First-principles data

We ran transition-state theory on HSE06-D3(BJ)//r2SCAN+rVV10 on the reaction Ga-O-H* + ZrCl4 → Ga-O-ZrCl3* + HCl (next cycle's ligand exchange; following O-H* + GaMe3 → O-GaMe2* + CH4 and then O-GaMe2* + H2O → O-GaMe(OH)* + CH4 and then O-GaMe(OH)* + H2O → O-Ga(OH)2* + CH4; the grafted Ga is bonded to one O and one OH of the surface) on α-cristobalite SiO₂(101) slab with 4.9 single Si–OH groups per square nanometer of surface (lateral cell size 1.63 nm²) (remark: r2SCAN+rVV10 missed its lab check on barriers; the products lie above the transition state; the starting surface has a lower form) and found that its common logarithm of the rate coefficient in s⁻¹ for reaction from the adsorbed state at T = 100 °C is 0.3, its common logarithm of the rate coefficient in s⁻¹ for reaction from the adsorbed state at T = 200 °C is 3.0, its common logarithm of the rate coefficient in s⁻¹ for reaction from the adsorbed state at T = 300 °C is 4.8 and its common logarithm of the rate coefficient in s⁻¹ for reaction from the adsorbed state at T = 400 °C is 6.1.